{"compound": "bare W(110)", "system": "surface W atom (bonded to 10 W, and to Si of the adsorbate; level with the adsorbate-free surface's top heavy atom) beside intact adsorbed SiH2Cl2, coverage 0.88 per nm²", "method": "PBEsol ΔSCF on r2SCAN+rVV10 geometries", "remark": "its lab check passed, but had no case like this; at best metastable, as a reacted form is lower", "W 4f7/2 BE (vs. E_F, one-point calibration to experiment) [eV]": 31.22, "W 4f7/2 relative binding energy (substrate line set to zero) [eV]": -0.17}